monoclinic zirconium dioxide, (Ca(Zr)–N(O)) defect complex, charge +2, spin 1/2, on the O site with 3 Zr at a mean 2.09 Å, about C1 symmetry, nucleus: N with 2 O at 1.33 to 1.37 Å, 2 Zr at 2.48 to 2.58 Å and 1 Ca at 2.94 Å, part of the defect and with the most spin by DFT-HSE06 => l = 1 component of the spin population in the atom's PAW sphere 0.473 electrons
theta-Al2O3 (C2/m), F on O's site next to interstitial H, charge +1, spin 1/2, on the O site with 3 Al at a mean 1.83 Å, about C1 symmetry, nucleus: O with 4 Al at 1.82 to 2.02 Å, 2.3 Å from the atom with the most spin by DFT-HSE06 (remark: this charge is never the stable one) => l = 1 component of the spin population in the atom's PAW sphere 0.016 electrons